DFT results

According to PET-MAD-S 1.6+D3(BJ) (machine-learned potential), KRbBr2F2 (Cmme) (2/2 superlattice) has a shear modulus (Hill average) of 9.38 GPa, a Young's modulus (Hill average) of 25.04 GPa, a Poisson's ratio (Hill average) of 0.335, a longitudinal speed of sound in a polycrystal of 3.238 km/s, a transverse speed of sound in a polycrystal of 1.615 km/s and an elastic Debye temperature of 185.0 K. At the LDA level, Y3ZnN (Pm-3m) shows a calculated band gap of 0.00 eV. At the HSEsol level, dizirconium carbide (P-3m1) shows a calculated band gap of 0.00 eV. At the PBEsol+SOC level, MgAuB4 (P6/mmm) (1/1 superlattice) shows a calculated band gap of 0.00 eV. At the r2SCAN level, CuPtCo2O4 (P2/m) (1/1 superlattice) shows a mean distance from Pt to its 2 nearest neighbours of 1.976 Å and a mean distance from Cu to its 2 nearest neighbours of 1.918 Å. According to PET-OMAD-S (machine-learned potential), CsBaSb (P4/nmm) has a shear modulus (Hill average) of 3.71 GPa, a Young's modulus (Hill average) of 10.13 GPa, an elastic constant C11 of 21.18 GPa, an elastic constant C12 of 3.36 GPa, an elastic constant C13 of 11.27 GPa and an elastic constant C33 of 21.84 GPa. At the r2SCAN level, Li2RuIrNi2Ga2 (P-4m2) (2/2 superlattice) shows a volume of 12.1 Å³ per atom. According to MS-B86bl, marcasite osmium dinitride has a density of states within about 0.4 eV of the Fermi level of 0.334 states/eV per atom.